Calculated properties

Calculations on the reaction RuO3(OH)* + H* → RuO3* + H2O* on the Ru(0001) surface with harmonic transition-state theory on RPBE//rev-vdW-DF2 (remark: a lower path, on which other bonds change too, may exist) yield a log10 of the forward rate constant in s⁻¹ (200 °C, per site at unit coverages) of 1.8, a log10 of the forward rate constant in s⁻¹ (300 °C, per site at unit coverages) of 4.1, a log10 of the forward rate constant in s⁻¹ (400 °C, per site at unit coverages) of 5.7 and a log10 of the backward rate constant in s⁻¹ (300 °C, per site at unit coverages) of -0.5.
With harmonic transition-state theory on optB88-vdW//rev-vdW-DF2, we obtain for CH3CH* → CH3C* + H* on C49 TiSi2(021) (Si-terminated, a < c < b setting) (remark: the same calculation in rev-vdW-DF2 missed its lab check on barriers) a log10 of the forward rate constant in s⁻¹ (200 °C) of 6.5, a log10 of the forward rate constant in s⁻¹ (300 °C) of 7.6, a log10 of the forward rate constant in s⁻¹ (400 °C) of 8.4 and a log10 of the backward rate constant in s⁻¹ (300 °C, per site at unit coverages) of 4.2.
With harmonic transition-state theory on RPBE//rev-vdW-DF2, we obtain for cyclo[C(CH3)(SiCl3)CHCHCHCH]* → cyclo[C(CH3)(SiCl2)CHCHCHCH]* + Cl* on Si-terminated PtSi(011) (b < a < c) a log10 of the forward rate constant in s⁻¹ (200 °C) of 3.1, a log10 of the forward rate constant in s⁻¹ (300 °C) of 5.0, a log10 of the forward rate constant in s⁻¹ (400 °C) of 6.3, a log10 of the backward rate constant in s⁻¹ (300 °C, per site at unit coverages) of -3.9 and a log10 of the reaction probability per collision from the gas (300 °C) of -11.6.
With harmonic transition-state theory on optB88-vdW//rev-vdW-DF2, we obtain for the reaction CH2C(O)O* + O* → CHC(O)O* + OH* on the Mo(321) surface (remark: the same calculation in rev-vdW-DF2 missed its lab check on barriers) a log10 of the forward rate constant in s⁻¹ (200 °C, per site at unit coverages) of 0.2, a log10 of the forward rate constant in s⁻¹ (300 °C, per site at unit coverages) of 2.4, a log10 of the forward rate constant in s⁻¹ (400 °C, per site at unit coverages) of 4.0 and a log10 of the backward rate constant in s⁻¹ (300 °C, per site at unit coverages) of 5.1.
With harmonic transition-state theory on optB88-vdW//rev-vdW-DF2, we obtain for the reaction chain-C6* → CCCCC* + C* on Si-terminated IrSi(011) (axes b < a < c) (chain-C6: a chain of bare carbon atoms) (remark: the same calculation in rev-vdW-DF2 missed its lab check on barriers) a log10 of the forward rate constant in s⁻¹ (200 °C) of -10.4, a log10 of the forward rate constant in s⁻¹ (300 °C) of -6.4, a log10 of the forward rate constant in s⁻¹ (400 °C) of -3.6 and a log10 of the backward rate constant in s⁻¹ (300 °C, per site at unit coverages) of 5.8.
With harmonic transition-state theory on rev-vdW-DF2, we obtain for the reaction Ti(N(CH3)2)2Cl* → Ti(N(CH3)2)2* + Cl* on Al-terminated γ-TiAl(110) (remark: this method missed its lab check on barriers) a log10 of the forward rate constant in s⁻¹ (200 °C) of 7.8, a log10 of the forward rate constant in s⁻¹ (300 °C) of 8.8, a log10 of the forward rate constant in s⁻¹ (400 °C) of 9.4 and a log10 of the backward rate constant in s⁻¹ (300 °C, per site at unit coverages) of 11.9.
Calculations on the reaction Al(CH3CH(CH2)CH3)3* → Al(CH3CH(CH2)CH3)2* + CH3CH(CH2)CH3* on Al-terminated θ-CuAl2(001) precovered with 15.9 Al per nm² (surface cell area 1.83 nm²) with harmonic transition-state theory on optB88-vdW//rev-vdW-DF2 (remark: the same calculation in rev-vdW-DF2 missed its lab check on clean surfaces' barriers; the surface itself rearranges; a bond is so stretched that an adsorbate may be little more than its pieces; an adsorbed state may be short-lived; no saddle was found on the path; may be too fast, as any rise to the separated fragments isn't counted) yield a log10 of the forward rate constant in s⁻¹ (200 °C) of 13.0, a log10 of the forward rate constant in s⁻¹ (300 °C) of 13.1 and a log10 of the forward rate constant in s⁻¹ (400 °C) of 13.1.
Calculations on the reaction Ru(acac)2(CO)2* → Ru(acac)2(CO)* + CO* on Ru/Si-terminated CsCl-type RuSi(110) (acac: acetylacetonate) with harmonic transition-state theory on optB88-vdW//rev-vdW-DF2 (remark: the same calculation in rev-vdW-DF2 missed its lab check on barriers) yield a log10 of the forward rate constant in s⁻¹ (200 °C) of 9.5, a log10 of the forward rate constant in s⁻¹ (300 °C) of 10.0, a log10 of the forward rate constant in s⁻¹ (400 °C) of 10.4, a log10 of the backward rate constant in s⁻¹ (300 °C, per site at unit coverages) of -2.5 and a log10 of the reaction probability per collision from the gas (300 °C) of -1.7.
With harmonic transition-state theory on r2SCAN+rVV10//rev-vdW-DF2, we obtain for *SiI2CH3 → *SiICH3 + *I over Cu(111) (remark: the same calculation in rev-vdW-DF2 missed its lab check on barriers; the saddle is mainly another motion than the bond's breaking; further bonds break past the saddle) a log10 of the forward rate constant in s⁻¹ (200 °C) of 7.1, a log10 of the forward rate constant in s⁻¹ (300 °C) of 8.3, a log10 of the forward rate constant in s⁻¹ (400 °C) of 9.3 and a log10 of the backward rate constant in s⁻¹ (300 °C, per site at unit coverages) of 13.1.
Calculations on the reaction WCp2* → W(Cp)* + (Cp)* on W(110) with harmonic transition-state theory on optB88-vdW//rev-vdW-DF2 (remark: the same calculation in rev-vdW-DF2 missed its lab check on barriers) yield a log10 of the forward rate constant in s⁻¹ (200 °C) of 4.7, a log10 of the forward rate constant in s⁻¹ (300 °C) of 6.2, a log10 of the forward rate constant in s⁻¹ (400 °C) of 7.3 and a log10 of the backward rate constant in s⁻¹ (300 °C, per site at unit coverages) of 6.2.
With harmonic transition-state theory on rev-vdW-DF2, we obtain for the reaction MoO(NH3)* → MoO(NH2)* + H* on Mo/N-terminated β-Mo2N(001) (remark: this method missed its lab check on barriers) a log10 of the forward rate constant in s⁻¹ (200 °C) of 9.5, a log10 of the forward rate constant in s⁻¹ (300 °C) of 10.0, a log10 of the forward rate constant in s⁻¹ (400 °C) of 10.4 and a log10 of the backward rate constant in s⁻¹ (300 °C, per site at unit coverages) of -1.7.
Calculations on the *Ta(CH3O)3N + *H → *Ta(CH3O)2N + *CH3OH step over N-terminated ε-phase TaN(10-11) with harmonic transition-state theory on RPBE//rev-vdW-DF2 (remark: the saddle is only one stage's, and another may be higher; DFT didn't follow the whole path) yield a log10 of the forward rate constant in s⁻¹ (200 °C, per site at unit coverages) of -9.4, a log10 of the forward rate constant in s⁻¹ (300 °C, per site at unit coverages) of -5.5, a log10 of the forward rate constant in s⁻¹ (400 °C, per site at unit coverages) of -2.7 and a log10 of the backward rate constant in s⁻¹ (300 °C, per site at unit coverages) of 2.8.
With harmonic transition-state theory on optB88-vdW//rev-vdW-DF2, we obtain for the elementary step Rh(CH2CHCH2)3* + * → Rh(CH2CHCH2)2* + CH2CHCH2* on Rh(111) (remark: the same calculation in rev-vdW-DF2 missed its lab check on barriers; it probably has a faster way to split; the saddle is mainly another motion than the bond's breaking) a log10 of the forward rate constant in s⁻¹ (200 °C) of 8.5, a log10 of the forward rate constant in s⁻¹ (300 °C) of 9.3, a log10 of the forward rate constant in s⁻¹ (400 °C) of 9.8, a log10 of the backward rate constant in s⁻¹ (300 °C, per site at unit coverages) of -13.1 and a log10 of the reaction probability per collision from the gas (300 °C) of 0.0.
Calculations on the elementary step SiHCl2* + * → SiHCl* + Cl* on Mo5Si3(110) with Si termination with harmonic transition-state theory on RPBE//rev-vdW-DF2 yield a log10 of the forward rate constant in s⁻¹ (200 °C) of 4.1, a log10 of the forward rate constant in s⁻¹ (300 °C) of 5.6, a log10 of the forward rate constant in s⁻¹ (400 °C) of 6.7 and a log10 of the backward rate constant in s⁻¹ (300 °C, per site at unit coverages) of 4.7.
With harmonic transition-state theory on optB88-vdW//rev-vdW-DF2, we obtain for the elementary step *Al(N(CH3)2)Br → *Al(N(CH3)2) + *Br on the Al termination of Al3Ti(110) (remark: the same calculation in rev-vdW-DF2 missed its lab check on barriers) a log10 of the forward rate constant in s⁻¹ (200 °C) of 4.1, a log10 of the forward rate constant in s⁻¹ (300 °C) of 5.8, a log10 of the forward rate constant in s⁻¹ (400 °C) of 7.0 and a log10 of the backward rate constant in s⁻¹ (300 °C, per site at unit coverages) of 13.1.
With harmonic transition-state theory on r2SCAN+rVV10//rev-vdW-DF2, we obtain for Si3H8* + Cl* → SiH3SiH2SiH2* + HCl* on Si-terminated RhSi(011) (MnP-type, b < a < c) (remark: the same calculation in rev-vdW-DF2 missed its lab check on barriers; only an estimate, as no saddle converged) a log10 of the forward rate constant in s⁻¹ (200 °C, per site at unit coverages) of 0.1, a log10 of the forward rate constant in s⁻¹ (300 °C, per site at unit coverages) of 2.6, a log10 of the forward rate constant in s⁻¹ (400 °C, per site at unit coverages) of 4.4 and a log10 of the backward rate constant in s⁻¹ (300 °C, per site at unit coverages) of 3.7.
Calculations on the elementary step SiH3* + * → SiH2* + H* on TaSi2(10-12) with Si termination with harmonic transition-state theory on RPBE//rev-vdW-DF2 yield a log10 of the forward rate constant in s⁻¹ (200 °C) of 11.9, a log10 of the forward rate constant in s⁻¹ (300 °C) of 12.0, a log10 of the forward rate constant in s⁻¹ (400 °C) of 12.2 and a log10 of the backward rate constant in s⁻¹ (300 °C, per site at unit coverages) of 9.7.
Calculations on the reaction Ti(HN(CH3)2)(N(CH3)2)N* → Ti(N(CH3)2)N* + HN(CH3)2* on N/Ti-terminated TiN(100) with harmonic transition-state theory on rev-vdW-DF2 (remark: this method missed its lab check on barriers) yield a log10 of the forward rate constant in s⁻¹ (200 °C) of 1.9, a log10 of the forward rate constant in s⁻¹ (300 °C) of 3.8, a log10 of the forward rate constant in s⁻¹ (400 °C) of 5.2 and a log10 of the backward rate constant in s⁻¹ (300 °C, per site at unit coverages) of 8.9.
With harmonic transition-state theory on r2SCAN+rVV10//rev-vdW-DF2, we obtain for Al(iPr-amd)(CH3)* → Al(CH3)* + iPr-amd* on Al/Ni-terminated NiAl(110) (iPr-amd: N,N'-diisopropylacetamidinate) (remark: the same calculation in rev-vdW-DF2 missed its lab check on barriers; DFT didn't follow the whole path) a log10 of the forward rate constant in s⁻¹ (200 °C) of 4.1, a log10 of the forward rate constant in s⁻¹ (300 °C) of 5.7, a log10 of the forward rate constant in s⁻¹ (400 °C) of 6.8 and a log10 of the backward rate constant in s⁻¹ (300 °C, per site at unit coverages) of 8.0.
Calculations on cyclo[C(CH2CH3)(SiH)CHCHCHCH]* decomposition to (EtCp)* and SiH* over Ni-terminated δ-Ni2Si(100) (indexed with b < a < c) with harmonic transition-state theory on rev-vdW-DF2 (remark: this method missed its lab check on barriers) yield a log10 of the forward rate constant in s⁻¹ (200 °C) of 6.1, a log10 of the forward rate constant in s⁻¹ (300 °C) of 7.4, a log10 of the forward rate constant in s⁻¹ (400 °C) of 8.4 and a log10 of the backward rate constant in s⁻¹ (300 °C, per site at unit coverages) of 6.0.
Calculations on the reaction Al(CH3)(Cp)* → Al(CH3)* + (Cp)* on Al/Sc-terminated Al3Sc(111) with harmonic transition-state theory on r2SCAN+rVV10//rev-vdW-DF2 (remark: the same calculation in rev-vdW-DF2 missed its lab check on barriers) yield a log10 of the forward rate constant in s⁻¹ (200 °C) of 11.5, a log10 of the forward rate constant in s⁻¹ (300 °C) of 11.8, a log10 of the forward rate constant in s⁻¹ (400 °C) of 12.0 and a log10 of the backward rate constant in s⁻¹ (300 °C, per site at unit coverages) of 3.1.
Calculations on dissociation of surface-bound cyclo[CH2CH2CH2CH2CH2CH] into cyclo[CH2CH2CH2CH2CHCH]* and H* on Mo3Si(110) terminated by Si with harmonic transition-state theory on rev-vdW-DF2 (remark: this method missed its lab check on barriers) yield a log10 of the forward rate constant in s⁻¹ (200 °C) of 2.3, a log10 of the forward rate constant in s⁻¹ (300 °C) of 4.2, a log10 of the forward rate constant in s⁻¹ (400 °C) of 5.6 and a log10 of the backward rate constant in s⁻¹ (300 °C, per site at unit coverages) of 10.5.
Calculations on the reaction SiN(C(CH3)(NCH(CH3)2))(CH(CH3)2)* → iPr-amd* + Si* on Ni/Si-terminated NiSi(111) (iPr-amd: N,N'-diisopropylacetamidinate) with harmonic transition-state theory on optB88-vdW//rev-vdW-DF2 (remark: the same calculation in rev-vdW-DF2 missed its lab check on barriers; the barrier may be too low, as DFT didn't follow the whole path) yield a log10 of the forward rate constant in s⁻¹ (200 °C) of 4.4, a log10 of the forward rate constant in s⁻¹ (300 °C) of 5.9, a log10 of the forward rate constant in s⁻¹ (400 °C) of 6.9 and a log10 of the backward rate constant in s⁻¹ (300 °C, per site at unit coverages) of 3.2.
Calculations on the reaction CH3C(O)O* + O* → CH2C(O)O* + OH* on the Ni(111) surface with harmonic transition-state theory on optB88-vdW//rev-vdW-DF2 (remark: the same calculation in rev-vdW-DF2 missed its lab check on barriers; the barrier may be too low, as DFT didn't follow the whole path) yield a log10 of the forward rate constant in s⁻¹ (200 °C, per site at unit coverages) of -3.4, a log10 of the forward rate constant in s⁻¹ (300 °C, per site at unit coverages) of -0.7, a log10 of the forward rate constant in s⁻¹ (400 °C, per site at unit coverages) of 1.2 and a log10 of the backward rate constant in s⁻¹ (300 °C, per site at unit coverages) of 7.7.
With harmonic transition-state theory on r2SCAN+rVV10//rev-vdW-DF2, we obtain for the elementary step SiCl2F* + * → SiCl2* + F* on NbSi2(10-12) with Si termination (remark: the same calculation in rev-vdW-DF2 missed its lab check on barriers; the saddle has no imaginary mode on a rigid slab) a log10 of the forward rate constant in s⁻¹ (200 °C) of 10.1, a log10 of the forward rate constant in s⁻¹ (300 °C) of 10.6, a log10 of the forward rate constant in s⁻¹ (400 °C) of 10.9 and a log10 of the backward rate constant in s⁻¹ (300 °C, per site at unit coverages) of 11.1.
With harmonic transition-state theory on RPBE//rev-vdW-DF2, we obtain for the reaction Ir(cyclo[CCH2CH2CHCHCH2CH2CH])(MeCp)* → Ir(MeCp)* + cyclo[CCH2CH2CHCHCH2CH2CH]* on Ir(211) a log10 of the forward rate constant in s⁻¹ (200 °C) of 12.4, a log10 of the forward rate constant in s⁻¹ (300 °C) of 12.5, a log10 of the forward rate constant in s⁻¹ (400 °C) of 12.5 and a log10 of the backward rate constant in s⁻¹ (300 °C, per site at unit coverages) of 3.6.
Calculations on the reaction RhCl3* + AlCl2* → AlCl3* + RhCl2* on the Al/Rh-terminated RhAl(110) surface with harmonic transition-state theory on r2SCAN+rVV10//rev-vdW-DF2 (remark: the same calculation in rev-vdW-DF2 missed its lab check on barriers; the path may rise further; only an estimate, as no saddle converged) yield a log10 of the forward rate constant in s⁻¹ (200 °C, per site at unit coverages) of 7.8, a log10 of the forward rate constant in s⁻¹ (300 °C, per site at unit coverages) of 8.6, a log10 of the forward rate constant in s⁻¹ (400 °C, per site at unit coverages) of 9.1 and a log10 of the backward rate constant in s⁻¹ (300 °C, per site at unit coverages) of 2.9.
With harmonic transition-state theory on RPBE//rev-vdW-DF2, we obtain for the reaction CH3CN* → CH2CN* + H* on Co/Si-terminated CoSi(100) a log10 of the forward rate constant in s⁻¹ (200 °C) of 1.0, a log10 of the forward rate constant in s⁻¹ (300 °C) of 3.1, a log10 of the forward rate constant in s⁻¹ (400 °C) of 4.5, a log10 of the backward rate constant in s⁻¹ (300 °C, per site at unit coverages) of 8.1 and a log10 of the reaction probability per collision from the gas (300 °C) of -8.8.
Calculations on amidinate ligand loss from Al(N(CH3)2)(Me-amd)* to give Al(N(CH3)2)* and Me-amd* on Al/Ir-terminated IrAl(110) (Me-amd: N,N'-dimethylacetamidinate) with harmonic transition-state theory on optB88-vdW//rev-vdW-DF2 (remark: the same calculation in rev-vdW-DF2 missed its lab check on barriers; DFT didn't follow the whole path) yield a log10 of the forward rate constant in s⁻¹ (200 °C) of 1.8, a log10 of the forward rate constant in s⁻¹ (300 °C) of 3.5, a log10 of the forward rate constant in s⁻¹ (400 °C) of 4.8 and a log10 of the backward rate constant in s⁻¹ (300 °C, per site at unit coverages) of 9.8.